Ir₄BeZn₂Ga (space group P4/mmm), partner: Cu(111), face: (0 0 1) / r2SCAN+rVV10 / W_ad on Cu(111) (r²SCAN+rVV10) 4.25 J/m2